DFT results

Formula & Symmetry & Theory & Result & observed \\
\hline
MnBe2 & P63/mmc & r2SCAN & largest atomic moment 3.06 μB; magnetisation 0.00 T; size of the spin polarisation at Fermi level 0.0 %; lead of parallel spins over the best other order -226 meV per magnetic atom & - \\
Tl$_{5}$Se$_{2}$I & I4/mcm & DD-r2SCANH with spin-orbit coupling & calculated band gap 1.08 eV & - \\
Nb$_{4}$C$_{3}$S & R$\bar{3}$m & r2SCAN & density 7.29 g/cm³; cohesive energy 7.19 eV/atom; states at Fermi level 0.309 per eV per atom & - \\
PbAs$_{2}$O$_{6}$ & P$\bar{3}$1m & DD-RSH-CAM with spin-orbit coupling & calculated band gap 4.94 eV & - \\
NaSi$_{2}$BO$_{6}$ & P4$_{3}$2$_{1}$2 & r2SCAN & magnetic moment 0.00 μB per atom & - \\
SrAcAlO4 & I4mm & r2SCAN & electronic permittivity 3.87; lowest optical vibration at Γ 113 cm⁻¹; highest vibration at Γ, with the longitudinal shift 671 cm⁻¹; mean frequency of the polar vibrations 215 cm⁻¹ & - \\
PbPo & Fm-3m & r2SCAN+rVV10 & formation energy -0.33 eV per atom & - \\
CsPdTlAs2 & Cmcm & HSE06 & calculated least direct gap 1.03 eV & - \\
RbNa$_{2}$PO$_{4}$ & I$\bar{4}$2m & the Bethe-Salpeter equation (on r2SCAN's bands) & binding energy of the lowest singlet exciton by the Bethe-Salpeter equation 1.179 eV; height of the lowest singlet exciton above the lowest triplet 184.2 meV & - \\
MgPdH & P4/mmm & r2SCAN & spread of the superconducting gap over the Fermi surface in r2SCAN 125 %; coherence length without defects in r2SCAN 886 nm; London penetration depth without defects in r2SCAN 34 nm; product of λ and the phonons' mean square energy in r2SCAN 1851 meV²; logarithmic mean energy of the phonons that couple 32.4 meV & - \\
LiSrIn$_{4}$ & Cmcm & r2SCAN & formation energy -0.40 eV per atom & - \\
Hg3W7As2S12 & P-6 & HSE06 & calculated band gap 1.63 eV & - \\
β-sodium azide & - & HSE06 & static dielectric constant 5.2 & static permittivity 6.4 \\
NaCaSb & Pnma & r2SCAN & electronic permittivity 8.37 & - \\
ordered Mg$_{0.5}$Zn$_{0.5}$O & R$\bar{3}$m & r2SCAN & volume 9.5 Å³ per atom & - \\
Na2Pd(CN)4 & I41/a & HSE06 & calculated band gap 5.98 eV & - \\